First-principles data

compound	space group	system	method	remark	result
ordered Sr0.75Ca0.25Si2	R32	gap: HSE06	Meep, on r2SCAN	-	mask ΔBF between two pitches 13.9 nm; contrast of the reticle's dense line/space pattern 92.3 %
NiMn3P2	Pmc2_1	gap: HSE06	an index that was given by hand	with an index that was given by hand	mask ΔBF between two pitches 8.8 nm; absorber thickness for OD = 3 at λ = 193 nm 44 nm; contrast of the reticle's dense line/space pattern 92.5 %; film n at 193 nm 1.55; extinction coefficient κ of the film at a wavelength of 193 nm 2.43
CsCl-type AlRu	-	gap: HSE06	Meep, on r2SCAN	-	mask ΔBF between two pitches 15.7 nm; contrast of the reticle's dense line/space pattern 99.9 %
CoRh2O4	Fd-3m	gap: HSE06	Meep, on r2SCAN with the gap of HSE06	-	mask ΔBF between two pitches 15.4 nm; contrast of the reticle's dense line/space pattern 100 %
Bi2ZnSr	I4/mmm	gap: HSE06	Meep, on r2SCAN	-	mask ΔBF between two pitches 15.8 nm; contrast of the reticle's dense line/space pattern 93.6 %
α-WB	-	gap: HSE06	Meep, on r2SCAN	-	mask ΔBF between two pitches 5.4 nm; contrast of the reticle's dense line/space pattern 95.3 %
Bi2Sc3Te	C2/m	gap: HSE06	Meep, on r2SCAN	-	mask ΔBF between two pitches 8.0 nm; contrast of the reticle's dense line/space pattern 94.7 %
BiCdPt	F-43m	gap: HSE06	Meep, on r2SCAN+rVV10	-	mask ΔBF between two pitches 12.5 nm; contrast of the reticle's dense line/space pattern 92.9 %
RuO2	P4_2/mnm	gap: HSE06	an index that was given by hand	with an index that was given by hand	mask ΔBF between two pitches 18.0 nm; absorber thickness for OD = 3 at λ = 193 nm 89 nm; contrast of the reticle's dense line/space pattern 95.1 %; film n at 193 nm 0.75; extinction coefficient κ of the film at a wavelength of 193 nm 1.29
Co5Ga6	Immm	gap: HSE06	an index that was given by hand	with an index that was given by hand	mask ΔBF between two pitches 12.5 nm; absorber thickness for OD = 3 at λ = 193 nm 49 nm; contrast of the reticle's dense line/space pattern 91.9 %; film n at 193 nm 1.10; extinction coefficient κ of the film at a wavelength of 193 nm 2.28
AgAsSe	Pnma	gap: HSE06	an index that was given by hand	with an index that was given by hand	mask ΔBF between two pitches 11.5 nm; absorber thickness for OD = 3 at λ = 193 nm 72 nm; contrast of the reticle's dense line/space pattern 94.8 %; film n at 193 nm 1.15; extinction coefficient κ of the film at a wavelength of 193 nm 1.55
PtMo5Nb6	Immm	gap: HSE06	Meep, on PBEsol	-	mask ΔBF between two pitches 13.5 nm; contrast of the reticle's dense line/space pattern 91.1 %
Nb2TiC3	C2/m	gap: HSE06	Meep, on r2SCAN+rVV10	-	mask ΔBF between two pitches 5.9 nm; contrast of the reticle's dense line/space pattern 94.4 %
Sc4Ag3Zn	P4/mmm	gap: HSE06	Meep, on r2SCAN	-	mask ΔBF between two pitches 6.9 nm; contrast of the reticle's dense line/space pattern 94.5 %
double perovskite Ca2FeOsO6	P21/c	gap: G0W0	Meep, on r2SCAN with the gap of VASP's G₀W₀@r2SCAN	-	mask ΔBF between two pitches 16.6 nm; contrast of the reticle's dense line/space pattern 99.9 %
AlNbTiC	P6_3mc	gap: HSE06	Meep, on r2SCAN	-	mask ΔBF between two pitches 6.7 nm; contrast of the reticle's dense line/space pattern 93.4 %
ReV3	Fm-3m	gap: HSE06	Meep, on r2SCAN	-	mask ΔBF between two pitches 15.3 nm; contrast of the reticle's dense line/space pattern 91.3 %
Fe2MoB4	Immm	gap: HSE06	an index that was given by hand	with an index that was given by hand	mask ΔBF between two pitches 5.9 nm; absorber thickness for OD = 3 at λ = 193 nm 43 nm; contrast of the reticle's dense line/space pattern 93.9 %; film n at 193 nm 2.00; extinction coefficient κ of the film at a wavelength of 193 nm 2.45
Ga4Co3Mn	Cm	gap: HSE06	Meep, on r2SCAN	-	mask ΔBF between two pitches 8.1 nm; contrast of the reticle's dense line/space pattern 92.5 %
BiPtY	F-43m	gap: HSE06	Meep, on r2SCAN	-	mask ΔBF between two pitches 8.4 nm; contrast of the reticle's dense line/space pattern 92.8 %
Hf4ZrN6	C2/m	gap: HSE06	an index that was given by hand	with an index that was given by hand	mask ΔBF between two pitches 12.9 nm; absorber thickness for OD = 3 at λ = 193 nm 142 nm; contrast of the reticle's dense line/space pattern 99.9 %; film n at 193 nm 2.66; extinction coefficient κ of the film at a wavelength of 193 nm 0.72
Nb7BaO9	P4/mmm	gap: HSE06	Meep, on r2SCAN	-	mask ΔBF between two pitches 6.0 nm; contrast of the reticle's dense line/space pattern 97.7 %
Ag5Pd	Cmmm	gap: HSE06	an index that was given by hand	with an index that was given by hand	mask ΔBF between two pitches 16.7 nm; absorber thickness for OD = 3 at λ = 193 nm 95 nm; contrast of the reticle's dense line/space pattern 95.5 %; film n at 193 nm 0.84; extinction coefficient κ of the film at a wavelength of 193 nm 1.20
ZnBiAs	P1	gap: HSE06	Meep, on r2SCAN	-	mask ΔBF between two pitches 14.7 nm; contrast of the reticle's dense line/space pattern 92.6 %
Bi2RhLa	P4/nmm	gap: HSE06	Meep, on r2SCAN+rVV10	-	mask ΔBF between two pitches 7.2 nm; contrast of the reticle's dense line/space pattern 95.6 %
InCa2Ge2	P4/mbm	gap: HSE06	Meep, on r2SCAN	-	mask ΔBF between two pitches 12.5 nm; contrast of the reticle's dense line/space pattern 93.6 %
zircon-type VGdO4	-	gap: HSE06	Meep, on r2SCAN+U with the gap of HSE06	-	mask ΔBF between two pitches 15.6 nm; contrast of the reticle's dense line/space pattern 99.9 %
In3Se2S2	C2/m	gap: HSE06	Meep, on PBEsol	-	mask ΔBF between two pitches 8.8 nm; contrast of the reticle's dense line/space pattern 93.9 %
Ti2MgO4	R3m	gap: HSE06	an index that was given by hand	with an index that was given by hand	mask ΔBF between two pitches 17.5 nm; absorber thickness for OD = 3 at λ = 193 nm 214 nm; contrast of the reticle's dense line/space pattern 99.7 %; film n at 193 nm 3.03; extinction coefficient κ of the film at a wavelength of 193 nm 0.47
SnHgBa	P6_3/mmc	gap: HSE06	Meep, on r2SCAN+rVV10	-	mask ΔBF between two pitches 14.9 nm; contrast of the reticle's dense line/space pattern 93.7 %
Mg4BaSi3	P4/mmm	gap: HSE06	Meep, on r2SCAN	-	mask ΔBF between two pitches 17.2 nm; contrast of the reticle's dense line/space pattern 93.5 %
Sr2RhO3	Immm	gap: own	Meep, on r2SCAN	-	mask ΔBF between two pitches 7.7 nm; contrast of the reticle's dense line/space pattern 99.7 %